HSbSe2 (C2/m) by r2SCAN+D3(BJ) => formation enthalpy -0.17 eV per atom
AlIr2Mn2Ti2Ge (P-4m2) by optB86b-vdW => net spin moment 0.09 Bohr magnetons per atom
InRuMg (Amm2) by DFT-LDA => theoretical band gap Eg 0.00 eV
SnAl2GaRhSc3Ge (Imm2) by DFT (PBEsol) => mean atomic volume 18.0 Å3/atom
pyrochlore V2Y2O7, +2.25% (111) biaxial strain by HSE06 hybrid DFT => highest spin moment of any atom 1.011 Bohr magnetons
Ta8Ru3Mg (P4/mmm) by DFT-LDA (remark: doubtful: it includes the strain energy of another functional's geometry) => formation enthalpy -0.06 eV per atom
Rb5RhSeO2 (P4/mmm) by BEEF-vdW => GH 9.52 GPa, VRH Young's modulus 24.48 GPa, elastic constant C11 34.61 GPa, elastic constant C12 6.40 GPa, elastic constant C13 11.40 GPa, elastic constant C33 48.10 GPa
Pd9Co2Mn (P4/mmm) by r2SCAN meta-GGA => mean atomic volume 14.4 Å3/atom
CoPtFe6 (P-6m2) by HSE06 hybrid DFT (remark: not the ground state) => theoretical band gap Eg 0.00 eV
ZnBaGeS4 (P2_1/m) by HSE06 hybrid DFT => lowest photon energy hν with α ≥ 10 μm⁻¹ 4.245 eV, optical reflectance for 589 nm light 15.49 %, index of refraction at 589 nm 2.298, extinction coefficient at 589 nm 0.000, index of refraction at 193 nm 2.923, extinction coefficient at 193 nm 1.311
PbLi2GeSe4 (I-42m) by AM05 => bulk elastic modulus 40 GPa
Pt7Ge (Fm-3m), +2% uniaxial strain along [110], other dimensions held by r2SCAN meta-GGA => density of electronic states g(E) within roughly 0.2 eV on either side of the Fermi level 1.077 states/eV per atom, energy difference ΔE with respect to the unstrained lattice 5.203 meV atom⁻¹, σ_uniaxial (tensile > 0) 5.407 GPa
Pd4W3V5 (I4mm), I4mm-ordered, unlike-pair fraction 33% by r2SCAN+SOC => density of electronic states g(E) within roughly 0.4 eV on either side of the Fermi level 0.766 states/eV per atom
HfTi2Zn2Al2 (C2/m), +2.25% biaxial strain in the (001) plane by HSE06 hybrid DFT => mean atomic volume 17.0 Å3/atom
YZr4O10 (I4/m) by r2SCAN meta-GGA => density of electronic states g(E) within roughly 0.4 eV on either side of the Fermi level 0.515 states/eV per atom
Al2Mn6ScGe4 (P-6m2), FM state by DFT (PBEsol) => theoretical band gap Eg 0.00 eV